[LAK] Ti2Fe2CoIrIn2 (space group P-4m2) (remark: doubtful: it includes the strain energy of another functional's geometry): energy of mixing from TiFeIrIn and TiFeCoIn in the F-43m structure = 4.985 meV/atom
[OFR2] Ti4Fe4CoIr3In4 (space group P-43m) (remark: doubtful: it includes the strain energy of another functional's geometry): energy of mixing from TiFeIrIn and TiFeCoIn in the F-43m structure = 42.87 meV/atom